formula  space group  method  orientationally averaged effective hole mass (harmonic average) [mₑ]
Ag1 Al1 Mg2 S4  I4̄2m  r2SCAN  1.762